[DFT-LDA] CuAg3Zn2Sn2S8 (P1) (remark: doubtful: it includes the strain energy of another functional's geometry): ΔH_mix relative to Cu2ZnSnS4 (Pmc21) and Ag2ZnSnS4 (Pmc21) = 3.375 meV atom⁻¹